When Mg3Al2Si3O12 (Ia-3d) is measured, the bulk modulus is 177 GPa (298 K, adiabatic). At the r2SCAN level, Mg3Al2Si3O12 (space group Ia-3d) shows a bulk modulus of 175 GPa.